Calculated properties

Task: estimate the PBEsol ΔSCF on r2SCAN+rVV10 geometries result for a surface Ru atom (bonded to 6 Al and 4 Ru, and to Cl of the adsorbate; level with the adsorbate-free surface's top heavy atom; one of 3 alike) beside reacted SiCl4 (split into Cl2Si (on Ru) and 2 × Cl (on Al and Ru)) on clean RuAl(110) (coverage 1.00 per nm²) (remark: its lab check passed, but had no case like this; other products may be lower).
Answer: ΔBE(Ru 3d5/2) vs. the substrate peak -0.02 eV

Q: What does r2SCAN ΔSCF on r2SCAN+rVV10 geometries give for a Ru atom (in C7H9Ru; bonded to 5 C, and to 3 O and Hf of the surface) of the adsorbed product of the step O-H* + Ru(EtCp)(dmpd) → O-Ru(EtCp)* + Hdmpd (dmpd = 2,4-dimethylpentadienyl) on hydroxylated monoclinic HfO2(-111), with 2.3 terminal OH and 2.3 bridging OH per nm² (coverage 0.76 per nm²) (remark: not checked against measurements; the product may have lower forms; less sure for a transition metal in a compound)?
A: The core-level Ru 3d5/2 binding-energy shift (relative to Ru bonded to 10 C in gaseous Ru(EtCp)(dmpd)) is 0.22 eV, the initial-state part of the Ru 3d5/2 shift (relative to Ru bonded to 10 C in gaseous Ru(EtCp)(dmpd)) is 0.97 eV and the final-state (screening) part of the Ru 3d5/2 shift (relative to Ru bonded to 10 C in gaseous Ru(EtCp)(dmpd)) is -0.75 eV.

Task: estimate the r2SCAN ΔSCF on r2SCAN+rVV10 geometries result for a Ru atom (in H3N2Ru; bonded to 2 N, and to 2 O of the surface) of the adsorbed product of the step O-Ru(C5H5)* + N2H4 → O-Ru(NHNH2)* + CpH (earlier: RuCp2 binds at O-H and loses Cp as CpH) on α-cristobalite SiO2(101) with 4.9 single silanols per nm² (coverage 0.61 per nm²) (remark: not checked against measurements; the product may have lower forms; about the mean of a spin-split line; less sure for a transition metal in a compound).
Answer: core-level Ru 3d5/2 binding-energy shift (relative to Ru bonded to 10 C in gaseous RuCp2) 1.21 eV, initial-state part of the Ru 3d5/2 shift (relative to Ru bonded to 10 C in gaseous RuCp2) 0.98 eV and final-state (screening) part of the Ru 3d5/2 shift (relative to Ru bonded to 10 C in gaseous RuCp2) 0.23 eV

Q: What does RPBE ΔSCF on r2SCAN+rVV10 geometries give for a Ru atom (bonded to 8 C) of intact adsorbed RuCpEt(CO)2 on Ru(0001), with a quarter layer of O in hcp hollows (2×2) (coverage 0.99 per nm²) (remark: not checked against measurements; at best metastable, as a reacted form is lower; less sure for a transition metal in a compound)?
A: The core-level Ru 3d5/2 binding-energy shift (relative to Ru bonded to 8 C in gaseous RuCpEt(CO)2, after adding the adsorbate-free surface's work function) is -1.40 eV.